crystal	system	functional	remark	energy position of peak 5 of 5 in the O K-edge X-ray absorption near-edge structure [eV]
amorphous multicomponent oxide with In, Ga and Zn cations in a mole ratio of 1:3:6	O atom (neighbours Ga at 1.80 Å (which has 4 O), Zn at 1.89 Å (4 O), Zn at 1.95 Å (4 O)), defect-free quenched configuration #8, spectral broadening 1 eV, measured ZnO peak used as the energy calibration standard	LAK with a full core hole on r²SCAN geometries	such values missed their lab check; a learned potential made the glass	546.0
amorphous In-Ga mixed oxide with a molar In-to-Ga ratio of 1:5	O atom (neighbours Ga at 1.77 Å (which has 4 O), Ga at 1.82 Å (3 O); 2.96 Å from the defect) at an O vacancy (charge 0; the missing O was bonded to 3 Ga; nearest metals Ga at 1.5 Å, Ga at 1.5 Å, Ga at 3.4 Å, Ga at 3.7 Å and Ga at 3.7 Å), 1 eV broadening applied, energy calibrant: measured ZnO peak	r²SCAN with half a core hole	such values missed their lab check; a learned potential made the glass; includes a lasting rearrangement of the glass	546.3